First-principles data

* elementary step RuH₂(PF₃)₄* → RuH₂(PF₃)₃* + PF₃* on RuAl(110) with mixed Al/Ru termination: r²SCAN+rVV10//rev-vdW-DF2 (remark: this method puts whole depositions too far uphill; a pose with a barely broken bond is lower; the slab's lower magnetic state isn't used) ΔE of reaction with adsorbates at infinite separation -3.04 eV
* amorphous In-Ga-O with In:Ga = 2:1, hydroxyl's O at interstitial H (charge +1): r²SCAN ΔSCF (remark: a learned potential made the glass; some sites include a lasting rearrangement of the glass) 1σ width of the O 1s core-level shift (CLS) distribution for 33 sites 0.32 eV